Ga2SiTe (11-20) surface (space group P3m1, No. 156), 8.3 Å film by PBE → E_surf 0.43 J m-2